DFT results

Task: estimate the PET-MAD-S 1.6 (machine-learned potential) result for Ca$_2$Au$_2$AsP [P3m1] ([0001], [11$\bar{2}$0] shear strain component = +5.4%).
Answer: lowest optical phonon at the zone centre (negative if imaginary) 38.56 cm⁻¹

Q: What does r²SCAN give for InGa$_4$P$_5$ [Imm2] (remark: without LO-TO splitting)?
A: The top optical phonon is 383 cm-1.

Task: estimate the MACE-MPA-0 (machine-learned potential) result for InFeB2O6 [R-3] (+2% uniaxial strain along [11-20]) (remark: not the ground state).
Answer: energy relative to the unstrained cell 2.986 meV/atom and uniaxial stress, positive in tension 4.757 GPa

Q: What does HSE06 give for SrAg$_2$GeS$_4$ [I222]?
A: The volume is 22.9 Å³/atom.

Task: estimate the HSE06 result for orthorhombic Bi$_2$SiO$_5$ [Cmc2$_1$] (biaxially strained by -1.5% in the (100) plane, cell otherwise fixed).
Answer: calculated band gap 4.17 eV

Q: What does PBEsol+D3(BJ) give for AuCu$_5$Ga$_2$ [I4/mmm]?
A: The volume is 12.4 Å³/atom.

Q: What does PBEsol give for Au$_2$AgZn [P4/mmm] (P = 12 GPa)?
A: The lowest optical phonon at the zone centre (negative if imaginary) is 79.63 cm⁻¹.

Q: What does HSE03 give for MoP [P-6m2] (-3% biaxial strain in the (11-20) plane)?
A: The lowest optical phonon at the zone centre (negative if imaginary) is 443.5 cm⁻¹.

Q: What does PBEsol+SOC give for Co2AlGe [P4/mmm] (on the lattice of Co2AlSi)?
A: The calculated band gap is 0.00 eV.

Q: What does HISS give for ZnHg3S4 [Amm2]?
A: The calculated smallest direct gap is 1.454 eV.

Task: estimate the MACE-MPA-0 (machine-learned potential) result for CrMo2Si [Ama2].
Answer: volume 14.0 Å³/atom

Q: What does PBEsol give for Zn$_2$SeS [P$\bar{4}$m2] (1/1 SL)?
A: The lattice thermal conductivity across the c axis at 300 K is 19.26 W/(m K) and the mean lattice thermal conductivity at 300 K with a single isotope of each element is 19.42 W/(m K).